DFT results

[PBEsol+DMFT] MnZrF6 (Fm-3m), on the lattice of MnTiF6: max. long-lived d moment (PM state) = 4.883 μB, largest instantaneous d-shell moment m_inst = 4.894 μB
[rSCAN] Cs2AuAs (Cmcm), at 2 GPa: average volume per atom = 33.8 A^3/atom